DFT results

Calculations on the etch step (*Ge)2SiCl2 + Cl2(g) → (*Ge)SiCl3 + *GeCl (Cl2 breaking the Si-Ge back bond; once the site has reacted with 1 Cl2) on Cl-terminated Si0.5Ge0.5(100)-(2×1) with one Cl per dimer atom (at the Si that starts bonded to Cl at 2.03, Cl at 2.09, Ge at 2.37 and Ge at 2.43 Å, whose 2.43 Å bond breaks, 1.22 nm² cell) with r2SCAN+rVV10 (remark: includes the strain of a crowded layer; one random arrangement of the alloy; so low a frequency is only rough) yield a lower bound on the transition state's imaginary frequency of 72 cm-1.
Calculations on the etch step (*Ge)2(*GeF)GeF + MeOH(g) → (*Ge)2(*GeF)Ge(OCH3) + HF(g) (MeOH replacing F) on dimerized Ge(100)-(2×1) with one terminal Ge-F bond per dimer atom (1.28 nm² cell) with r2SCAN+rVV10 (remark: so low a frequency is only rough) yield a lower bound on the transition state's imaginary frequency of 144 cm-1.